| Compound | Space group | Theory | Remark | Result |
|---|---|---|---|---|
| LuGeBi | Cmcm | SevenNet-l3i5 (machine-learned potential) | without LO-TO splitting | highest Γ-point phonon frequency 147 cm⁻¹ |
| intermetallic TaWNb8 | P-1 | HSE06 | - | near-Fermi-level density of states (DOS, window half-width ≈ 0.4 eV) 0.987 states/eV per atom; Γ-point frequency of the computational cell's topmost phonon branch 209.5 cm⁻¹ |